Compound; Symmetry; Case; observed; Functional; Remark; Result
SnNiF6; R-3; at 5 GPa; -; DFT (PBEsol); -; lowest zone-center optical phonon frequency (negative if imaginary) 150.7 cm^-1
In3GaAs4; P2/m; at 3 GPa; -; r2SCAN meta-GGA; -; lowest zone-center optical phonon frequency (negative if imaginary) 36.42 cm^-1
La2Ag2Al; Immm; -; -; DFT (PBEsol); -; lowest zone-center optical phonon frequency (negative if imaginary) 57.45 cm^-1
CdAgCuGeS2Te2; C2; -; -; DFT (PBEsol); -; lowest zone-center optical phonon frequency (negative if imaginary) 26.66 cm^-1
SrPAs; Cmcm; -; -; DFT (PBEsol); -; lowest zone-center optical phonon frequency (negative if imaginary) -343.7 cm^-1
Ga5PBi2Sb2; R3m; -; -; MACE-MPA-0 (machine-learned potential); -; lowest zone-center optical phonon frequency (negative if imaginary) 25.70 cm^-1
HfS2; P21/c; -; "HfS2 (CdI2 type, P-3m1): electronic permittivity = 6.2 (in the basal plane, 298 K, infrared reflectance); HfS2 (P-3m1): refractive index = 2.49"; r2SCAN+D3(BJ)-ATM; -; "lowest zone-center optical phonon frequency (negative if imaginary) 75.87 cm^-1; relative permittivity εr (electronic contribution, averaged over directions) 9.567; long-wavelength index of refraction (isotropic average) 3.093"
BaPt2Cd; R-3m; -; -; r2SCAN meta-GGA; -; lowest zone-center optical phonon frequency (negative if imaginary) 47.12 cm^-1
Mn2HgCd3Te6; P3m1; -; -; SevenNet-0+D3(BJ) (machine-learned potential); not the ground state; lowest zone-center optical phonon frequency (negative if imaginary) 13.49 cm^-1
Al4NP3; R3m; -; -; optB88-vdW; -; lowest zone-center optical phonon frequency (negative if imaginary) 88.08 cm^-1
AlCu2Sc3; P4/mmm; -; -; PET-OMat-S (machine-learned potential); -; lowest zone-center optical phonon frequency (negative if imaginary) 95.78 cm^-1
Zn2Ni3Ba; P6/mmm; -; -; DFT (PBEsol); -; "lowest zone-center optical phonon frequency (negative if imaginary) 36.87 cm^-1; phonon-limited basal-plane resistivity at 300 K 34.69 micro-ohm cm; c-axis ρe-ph at 300 K 6.675 micro-ohm cm; electron-phonon coupling strength λ 0.251; mean free path of electrons at 300 K 9.509 nm"
AlAg2NaF6; R-3; -; -; r2SCAN meta-GGA; -; "lowest zone-center optical phonon frequency (negative if imaginary) -26.21 cm^-1; relative permittivity εr (electronic contribution, averaged over directions) 2.460; long-wavelength index of refraction (isotropic average) 1.568; linear birefringence (e-ray index minus o-ray index) 0.001"
TiTaSi2P2; P4mm; -; -; PET-OMAD-S (machine-learned potential); -; lowest zone-center optical phonon frequency (negative if imaginary) 142.9 cm^-1
SrBa4Te5; R-3m; uniaxial [0001] strain of +1.2%; -; r2SCAN meta-GGA; -; lowest zone-center optical phonon frequency (negative if imaginary) 34.76 cm^-1
C3Si7; I-4m2; -; -; GFN1-xTB (tight binding); -; lowest zone-center optical phonon frequency (negative if imaginary) -858.8 cm^-1
AlGa2InP4; P-42m; -; -; HSE06 hybrid DFT; -; lowest zone-center optical phonon frequency (negative if imaginary) 86.97 cm^-1
Bi2Mn2Ca; P-3m1; -; -; HSE06 hybrid DFT; not the ground state; lowest zone-center optical phonon frequency (negative if imaginary) 51.45 cm^-1
InGa2Sb3; P63mc; -; -; r2SCAN meta-GGA; -; "lowest zone-center optical phonon frequency (negative if imaginary) 26.02 cm^-1; κl,avg (300 K) 13.00 W/(m·K); phonon thermal conductivity perpendicular to the c-axis at 300 K 14.66 W/(m·K); average κL at 300 K (isotopically pure) 13.17 W/(m·K)"
SnIn2Te; I-42d; -; -; SevenNet-0 (machine-learned potential); -; lowest zone-center optical phonon frequency (negative if imaginary) 40.62 cm^-1
Ni2CuPt3Nb6; C2/m; at 10 GPa; -; PET-OMAD-S (machine-learned potential); -; lowest zone-center optical phonon frequency (negative if imaginary) 96.55 cm^-1
ScMgNO; P4/mmm; at 5 GPa; -; PET-OMAD-S (machine-learned potential); -; "lowest zone-center optical phonon frequency (negative if imaginary) 256.5 cm^-1; κl,avg (300 K) 29.09 W/(m·K); phonon thermal conductivity perpendicular to the c-axis at 300 K 30.26 W/(m·K); lattice contribution to the c-axis thermal conductivity at 300 K 26.74 W/(m·K); average κL at 300 K (isotopically pure) 30.23 W/(m·K)"
HfTaZnGa; I-4m2; -; -; DFT-LDA; -; lowest zone-center optical phonon frequency (negative if imaginary) 111.2 cm^-1
BiSbSe2Te; P2_1/m; at 1 GPa; -; rVV10; -; lowest zone-center optical phonon frequency (negative if imaginary) 37.74 cm^-1